DFT results

1. Σ5 (001) twist grain boundary in diamond-cubic Si: r²SCAN (remark: from thin grains and few k-points, so it can be tenths of an eV off) E_HO − E_VBM(bulk) -0.18 eV, lowest unoccupied state relative to the bulk CB minimum 0.11 eV